Formula	Symmetry	Case	Theory	Remark	Result
HfTiNb8	Cmmm	+3% biaxial strain in the (010) plane	r2SCAN	-	DOS within ~0.2 eV of EF 1.423 states/eV per atom
MgCd2Zn	Fm-3m	-	LDA	-	DOS within ~0.2 eV of EF 0.302 states/eV per atom; avg. Fermi velocity vF 13.98 10⁵ m/s
ScNb3Zr2	P-62m	-	r2SCAN-L	-	DOS within ~0.2 eV of EF 1.253 states/eV per atom
V2AlO	P63/mmc	-	PBEsol	-	DOS within ~0.2 eV of EF 0.765 states/eV per atom; Voigt–Reuss–Hill shear modulus 111.8 GPa; VRH Young's modulus 283.3 GPa; elastic constant C11 313.7 GPa; elastic constant C12 158.3 GPa; elastic constant C13 120.6 GPa
V2Ta	P-3m1	-	HSE06	-	DOS within ~0.2 eV of EF 1.232 states/eV per atom; avg. Fermi velocity vF 3.294 10⁵ m/s
Au4Ag2ZnCd	I4/mmm	+1% uniaxial strain along [110]	SCAN+rVV10	-	DOS within ~0.2 eV of EF 0.275 states/eV per atom
In3BiTe4	I4/mmm	-	WC	doubtful	DOS within ~0.2 eV of EF 0.536 states/eV per atom
Mg2LaAg2	I4/mmm	-	HSE06	-	DOS within ~0.2 eV of EF 0.592 states/eV per atom
ZrMoZn6	P4/mmm	-	r2SCAN	-	DOS within ~0.2 eV of EF 0.614 states/eV per atom
Al5N2P2As	R3m	-3% uniaxial strain along [1-100]	HSE06	-	DOS within ~0.2 eV of EF 0.022 states/eV per atom; strain-induced change in total energy 6.446 meV atom⁻¹; σ_uniaxial (tensile > 0) -4.241 GPa
RuRh4Co5	P4/mmm	-	HSEsol	-	DOS within ~0.2 eV of EF 0.369 states/eV per atom; spin polarization ratio near the Fermi energy -63.81 %; maximum site-projected spin moment 2.391 Bohr magnetons
dihafnium sulfide	P63/mmc	+1.5% biaxial strain in the (0001) plane, other dimensions held	r2SCAN	-	DOS within ~0.2 eV of EF 0.400 states/eV per atom; strain-induced change in total energy 7.928 meV atom⁻¹; mean in-plane stress σ∥ (positive = tensile) 4.309 GPa
FePtCu2	P4mm	-	LDA	-	DOS within ~0.2 eV of EF 0.672 states/eV per atom; avg. Fermi velocity vF 4.125 10⁵ m/s; spin polarization ratio near the Fermi energy -42.87 %; maximum site-projected spin moment 2.624 Bohr magnetons
Ta2Ti2CN	P-3m1	-	LDA	-	DOS within ~0.2 eV of EF 0.728 states/eV per atom
NbNiCo4	F-43m	-	r2SCAN+rVV10	-	DOS within ~0.2 eV of EF 1.155 states/eV per atom; spin polarization ratio near the Fermi energy -58.35 %; maximum site-projected spin moment 1.760 Bohr magnetons
YScZn6	P4/mmm	-	HSE06	-	DOS within ~0.2 eV of EF 0.285 states/eV per atom; Voigt–Reuss–Hill shear modulus 41.07 GPa; VRH Young's modulus 104.2 GPa; elastic constant C11 137.3 GPa; elastic constant C12 36.93 GPa; elastic constant C13 54.89 GPa
CoMo3	Immm	+1% uniaxial strain along [001]	PBEsol	-	DOS within ~0.2 eV of EF 1.064 states/eV per atom; avg. Fermi velocity vF 3.463 10⁵ m/s; spin polarization ratio near the Fermi energy -21.09 %; maximum site-projected spin moment 1.134 Bohr magnetons; strain-induced change in total energy 0.921 meV atom⁻¹; σ_uniaxial (tensile > 0) 2.196 GPa
Mo3Cu	Immm	-	LDA	-	DOS within ~0.2 eV of EF 0.772 states/eV per atom; avg. Fermi velocity vF 4.134 10⁵ m/s
ZrNiCdAl	P-6m2	-	HSEsol	-	DOS within ~0.2 eV of EF 0.311 states/eV per atom
Hf2Nb2CN	Cmmm	on the lattice of Hf2Zr2CN	optB88-vdW	-	DOS within ~0.2 eV of EF 0.560 states/eV per atom
MgTiGa2	P4/mmm	-	AM05	-	DOS within ~0.2 eV of EF 0.370 states/eV per atom; avg. Fermi velocity vF 5.310 10⁵ m/s
Cd2Sn2SSe2Te	Pmm2	on the lattice of Sn2Pb2SSe2Te	HSE06	-	DOS within ~0.2 eV of EF 0.165 states/eV per atom
HfCoNiSi3	R3m	-	HSE06	-	DOS within ~0.2 eV of EF 0.257 states/eV per atom; Voigt–Reuss–Hill shear modulus 66.95 GPa; VRH Young's modulus 177.7 GPa; elastic constant C11 274.2 GPa; elastic constant C12 112.3 GPa; elastic constant C13 124.5 GPa
Ni2CuAl	I-4m2	-	r2SCAN	-	DOS within ~0.2 eV of EF 0.493 states/eV per atom; avg. Fermi velocity vF 4.940 10⁵ m/s; isotropically averaged Drude plasma energy 5.574 eV; ab-plane unscreened plasma frequency 4.827 eV; intraband plasma energy for polarisation parallel to the c axis 6.829 eV; directionally averaged resistivity–mean free path product 8.832 10⁻¹⁶ Ω m²